Calculated properties

hydrogen interstitial (H_i) in amorphous InGaZnO4, charge +1, hydroxyl configuration, O coordinated to Ga at 1.89 Å and In at 2.08 Å, second-nearest O to H at 1.52 Å; r2SCAN (remark: a learned potential made the glass; this method's wavenumbers just missed their lab check); harmonic O-H stretch wavenumber 2750 cm-1; O-H bond length 1.013 Å; Bader charge of H 0.64 e